Compound; Theory; Remark; Result
gas-phase reaction Ti(C5Me5)H(OMe)2 → Ti(C5Me5)(OMe) + MeOH; transition-state theory on r2SCAN-D4//PBE0-D3(BJ); "not checked against measurements; the saddle lies below the separated products; the program warned about an electronic state; the products need a change of spin"; log10(k∞/s⁻¹) at 300 °C -7.5
gas-phase reaction AlH2(SiH3) → AlH + SiH4; transition-state theory on ωB97M-V//PBE0-D3(BJ); not checked against measurements; log10(k∞/s⁻¹) at 400 °C -1.2